Computed values

Ti2Ta2Cu3 (space group P6/mmm)
functional: PBE
net spin moment: 0.0 μ_B/atom

Ba6N3ClF2 (space group P-3m1)
functional: r2SCAN+rVV10
net spin moment: 0.0 μ_B/atom